amorphous Al2SiO5 network, one Ar atom by transition-state theory on r2SCAN on r2SCAN+rVV10 geometries (remark: not checked against measurements; a learned potential made the glass; uncertain by an order of magnitude or more; a real film may be far more permeable) => log10 of the permeability coefficient in mol/(m·s·Pa) at infinite dilution and 25 °C, median over 5 simulation cells -68.6, log10 of the permeability coefficient in mol/(m·s·Pa) at infinite dilution and 200 °C, median over 5 simulation cells -48.6, log10 of the permeability coefficient in mol/(m·s·Pa) at infinite dilution and 400 °C, median over 5 simulation cells -38.4, log10 of the permeability coefficient in mol/(m·s·Pa) at infinite dilution and 900 °C, median over 5 simulation cells -28.1
Mo self-diffusion along the Σ13 (510)[001] symmetric tilt grain boundary in bcc Mo by PBEsol (remark: the same calculation in r2SCAN missed its lab check; may depend on the cell's width) => molybdenum self-interstitial migration barrier, [1-50] direction 2.22 eV
HfN (Fm-3m), interstitial O, most stable site, O next to 4 Hf and 4 N, O taken from O2 gas by r2SCAN (remark: not checked against measurements) => dissolution energy neglecting zero-point vibrations -0.82 eV, dissolution energy including zero-point vibrational energy -0.74 eV
amorphous Al2O3 with 7.2 OH per nm², PCl3 adsorbed, 1.11 nm² cell, gas at 10 Pa by transition-state theory on ωB97M-V//r2SCAN+rVV10 (remark: not checked against measurements; includes a surface proton's move; one patch of a glass that a learned potential made; the slab has a lower form) => log₁₀ of the equilibrium fractional surface coverage of the undissociated molecule at 250 °C, reactions excluded -6.4
NH2/NH-terminated β-Si3N4(0001) (6.0 NH2 nm⁻², 6.0 NH nm⁻²), reaction N-H* + ZrCl4 → N-ZrCl3* + HCl (first ligand exchange), surface cell area 1.50 nm² by ωB97M-V//r2SCAN+rVV10 (remark: not checked against measurements; other bonds change too) => ΔE_ads before reaction (negative if bound) -1.58 eV
TiN(111), with a full layer of O in the places of the next N, and H on one O in three, reaction O-H* + MoO2Br2 → O-MoO2Br* + HBr, 0.93 nm² cell by r2SCAN+rVV10 (remark: not checked against measurements; a structure isn't fully relaxed) => ΔE_rxn (separated reactants → adsorbed products) -0.32 eV, ΔE, separated reactants → separated products -0.26 eV, energy required to desorb the gaseous product 0.06 eV
gas-phase reaction SiCl3(hfac) → SiCl3 + hfac, hfac: hexafluoroacetylacetonato by CCSD(T)//PBE0-D3(BJ) (remark: not checked against measurements) => bond dissociation enthalpy at 298 K 417.2 kJ/mol
interstitial O in loosely packed, low-density amorphous InGaZnO4 (5.24 g/cm³), site that forms a peroxide in charge state 0, with O–In bond lengths of 2.15 and 2.43 Å for one O and 2.15 and 2.23 Å for the other, EF at the CBM, referenced to ½O2 by r2SCAN (remark: a learned potential made the glass; not checked against measurements, and a related check on crystals missed; one site in one model; includes a lasting rearrangement of the glass) => formation energy of the defect in the -2 charge state -1.24 eV
Si vacancy near the interface of HfO2/SiO2 on Si0.75Ge0.25(001) strained to Si, 1.7 Å into the Si0.75Ge0.25 from interface 1, the upper (001) face of Si0.75Ge0.25 against SiO2, at a site bonded to 1 Ge + 3 Si by TASK (remark: one site in one model; a nearby site is lower; a lower state of another sort isn't counted; includes a wider rearrangement of the stack; the same calculation in HSE06 missed its lab check) => effective Hubbard correlation energy U of the defect at charge 0 0.57 eV
Pd2Si (#189), freestanding 0.32 nm (11-20) film, asymmetrically terminated film of 5 atomic planes, Pd outermost on the top side, with the next Pd plane 0.44 Å below the cut by RPBE on rescaled r2SCAN geometries (remark: this method missed its lab check on elements' work functions) => work function Φ averaged over both faces 4.53 eV
the gas-phase ion-pair formation e⁻ + SnH3(OSiMe3) → SnH2(OSiMe3)⁺ (rearranged) + H⁻ + e⁻ by PBE0-D3(BJ)//ωB97X-D3(BJ) (remark: not checked against measurements) => thermodynamic energy threshold E_thr at 0 K 8.86 eV
isolated Kr⁰–Ta⁰ atom pair, lowest of the calculated electronic states by scalar-relativistic r2SCAN => HOMO energy at 2.4 Å -2.90 eV, HOMO energy at 2.6 Å -4.00 eV, HOMO energy at 2.8 Å -4.13 eV, HOMO energy at 3 Å -4.26 eV, HOMO energy at 3.25 Å -4.40 eV, HOMO energy at 3.5 Å -4.51 eV
amorphous 3:1:2 indium-gallium-zinc oxide, Zn atom (neighbours O at 1.83, 1.89 and 2.00 Å; H at 1.69 Å; nearest metal Zn at 2.65 Å; 1.69 Å from the defect) at an O vacancy holding two H (charge +1; as two H on metals; the missing O was bonded to 2 In, 1 Ga and 1 Zn; nearest metals In at 2.1 Å, In at 2.1 Å, Ga at 2.3 Å, Zn at 2.8 Å and Ga at 3.3 Å) by HSE06 on r2SCAN geometries (remark: a learned potential made the glass; this form is never the stable one in HSE06) => s contribution to the local spin moment in the PAW sphere -0.014 electrons, p-orbital spin population in the atom's PAW sphere 0.021 electrons, d-projected spin population within the atomic PAW sphere 0.080 electrons
isolated Ga⁰–Tc⁰ atom pair, projectile: Ga, target: Tc at rest, energy: lab frame, scattering: classical, potential: repulsive part, state: lowest found by scalar-relativistic r2SCAN (remark: not checked against measurements) => nuclear stopping cross-section Sn(E) at E = 171 eV 352 eV Å², nuclear stopping cross-section Sn(E) at E = 514 eV 658 eV Å², nuclear stopping cross-section Sn(E) at E = 1712 eV 1200 eV Å², nuclear stopping cross-section Sn(E) at E = 5136 eV 1960 eV Å²
reactant complex of the gas-phase oxidative addition RhCp(CO) + HCl → RhHCpCl(CO), spin singlet by r2SCAN-D4//ωB97X-D3(BJ) (remark: not checked against measurements) => H − H(separated reactants) at 298 K -70.5 kJ/mol
diamond cubic Si, Mn on a lattice site, total magnetization (μB): 4 for q = -1, 5 for q = -2 by HSE06 (remark: such barriers missed their lab check, and real ones can be far lower) => ΔEb for electron capture, q = -1 (classical, from potential energy curves along the configuration coordinate) 0.01 eV, Marcus barrier height for electron trapping at the defect with charge -1 0.01 eV, Marcus barrier for hole capture in charge state -2 1.97 eV
gaseous GeH2Ph, name: dihydrido(phenyl)germanium by B2GP-PLYP-D3(BJ)//ωB97X-D3(BJ) (remark: not checked against measurements) => vertical IP 7.41 eV, adiabatic ionization energy (AIE) 6.68 eV, vertical first electron affinity 1.12 eV, AEA 1.69 eV, anion vertical detachment energy 2.20 eV
aluminum-doped Hf0.5Zr0.5O2 in the polar Pca2_1 phase, Al on 6.25% of cation sites with compensating V_O on 1.56% of O sites, (111) thin film, in-plane biaxial strain +1%, one Hf15Zr15Al2O63 quasirandom supercell, homogeneous ferroelectric switching along the polar/spacer layer-exchange path by r2SCAN (remark: the same calculation in r2SCAN+rVV10 missed its lab check; another path to the same state is lower; real films switch at far lower fields) => forward intrinsic coercive field (maximum-slope estimate from the switching path) 9.4 MV/cm, backward-switching intrinsic Ec, from the steepest gradient of the energy–polarization path 5.7 MV/cm
sellaite (MgF2), As interstitial, each chemical potential set to the energy per atom of the pure element by HSE06 (remark: a lower state may be missing; not checked against measurements) => ΔHf (EF = E_VBM + Eg/2) 6.18 eV, lowest-formation-energy charge state at midgap 1 e, E_f(q = +3, EF = E_VBM) -6.58 eV, E_f(q = +2, EF = E_VBM) -3.13 eV, E_f(q = +1, EF = E_VBM) 1.44 eV, E_f(q = 0, EF = E_VBM) 7.82 eV
amorphous TiO2 with 4.1 OH per nm², reaction O-H* + Hf(NMe2)4 → O-Hf(NMe2)3* + HNMe2 (Hf(NMe2)4 = tetrakis(dimethylamido)hafnium) at a full inhibitor layer of bis(dimethylamino)dimethylsilane (bound by SiMe2(NMe2)2 + H* → SiC4H12N* + C2H7N; 2.0 per nm²), 1.46 nm² cell, gas at 10 Pa by transition-state theory on r2SCAN+rVV10 (remark: not checked against measurements; from a constrained structure, not a true saddle; one patch of a glass that a learned potential made; the true top may be higher; with estimated vibrations) => log10 of the net rate per site in s⁻¹ at 150 °C, ignoring competing reactions -4.9, log10 of the net rate per site in s⁻¹ at 250 °C, ignoring competing reactions -5.1, log10 of the net rate per site in s⁻¹ at 350 °C, ignoring competing reactions -5.2
scission of surface-bound Rh(CH2CHCH2)3 into surface-bound Rh(CH2CHCH2)2 and CH2CHCH2 on Rh(111) predosed with H to 12.7 atoms/nm², 1.57 nm² surface supercell by RPBE//rev-vdW-DF2 (remark: the clean surface was searched harder than the layer; DFT didn't follow the whole path; the clean surface's value is doubtful) => change in transition-state energy from the clean surface, with both energies relative to the gas 0.00 eV
HfZrO4 (Pc), Ga on Hf's site next to interstitial H, polar orthorhombic phase, Hf and Zr in alternate (001) planes, charge -2, C1 symmetry, local vibrational mode: the 3rd highest of 3 by HSE06 at r2SCAN's lattice (remark: the structure may be metastable in r2SCAN) => harmonic frequency 1123 cm^-1
bare monoclinic WO3(001), ordered monolayer of the carboxylic acid C7H6O2 (R-COOH → RCOO* + H*, R = phenyl, H* on a surface anion), 3.69 molecules per nm², 2 per cell by BEEF-vdW on rev-vdW-DF2 geometries (remark: not checked against measurements; protons moved, so the layer isn't quite the equation's product) => per-molecule reaction energy ΔEr (from the uncoated surface and gaseous reactant, ΔEr < 0 favorable) -1.02 eV
the gas-phase dissociative ionization e⁻ + tBuSH → StBu⁺ (rearranged) + H + 2 e⁻, parent molecule: tert-butanethiol by ωB97M-V//ωB97X-D3(BJ) (remark: not checked against measurements) => thermodynamic energy threshold E_thr at 0 K 10.04 eV
gaseous HfCl4(thf), name: tetrachloro(tetrahydrofuran)hafnium by ωB97M-V without VV10//ωB97X-D3(BJ) (remark: not checked against measurements) => average static electronic dipole polarizability 21.4 Å^3
surface reaction H2(ad) → 2 H(ad) on Ru(0001) with coadsorbed CH2CHCHCH2 (2.0 nm⁻²), 1.02 nm² surface supercell by r2SCAN+rVV10//rev-vdW-DF2 (remark: the same calculation in rev-vdW-DF2 missed its lab check on clean surfaces' barriers; an adsorbed state may be short-lived) => forward barrier Ea,fwd, referenced to the adsorbed reactant 0.02 eV
nitrided SiO2 on the polar faces of 4H-SiC, Si atom (bonded to 2 O at 1.65 to 1.67 Å, 1 N at 1.77 Å and 1 Si at 2.32 Å; 1.5 Å from the defect's centre; 2.4 Å into the amorphous SiO2 from the interface at the Si face (0001) of 4H-SiC) at an O vacancy (charge 0; 3.0 Å into the amorphous SiO2 from the interface at the Si face (0001) of 4H-SiC) in a stack by PBEsol ΔSCF on HSE06 geometries (remark: atoms' shifts narrowly missed their lab check; one small model of the interface; the frozen core made Si's shifts 12% too large in test molecules) => Si 2p binding energy shift with respect to the same atom without the defect -0.89 eV, Si 2p initial-state shift referenced to the same atom without the defect -0.53 eV, Si 2p ΔBE, final-state part (with defect minus without, same atom) -0.36 eV
the reaction SiCl3N(CH3)2* → SiCl2N(CH3)2* + Cl* on Si-terminated TaSi2(10-12) by r2SCAN+rVV10//rev-vdW-DF2 (remark: not checked against measurements) => ΔE_rxn (species adsorbed separately) -1.53 eV
NiAl (#221), constant hydrostatic P = 4 GPa, tension ∥ [100], other σij relaxed, σ and ε referenced to the state under P alone by r2SCAN (remark: past the first instability in r2SCAN) => deformation enthalpy at 70% elongation 1117.5 meV atom⁻¹
vapor-phase conversion of W(CO)5 into WH(SiHCl2)(CO)5 via SiH2Cl2 oxidative addition by ωB97X-D3(BJ) (remark: the bond is only partly broken in the product) => Si–H distance in the product (broken bond) 1.70 Å, MBO(Si···H) for the cleaved bond in the product 0.43, d(W–Si) of the new bond in the product 2.55 Å, MBO(W–Si) for the new bond in the product 0.61, d(W–H) of the new bond in the product 1.78 Å, MBO(W–H) for the new bond in the product 0.47
the gas-phase dissociative ionization e⁻ + CdF → Cd⁺ + F + 2 e⁻ by B2GP-PLYP-D3(BJ)//ωB97X-D3(BJ) (remark: not checked against measurements) => thermodynamic energy threshold E_thr at 0 K 11.30 eV
Ti(CH3NCH2)(N(CH3)2) adsorbed on Si-terminated C54-TiSi2(111) by rev-vdW-DF2 (remark: this method missed its lab check) => formation energy w.r.t. Ti(s) + CH4(g) + NH3(g) + H2(g) 1.84 eV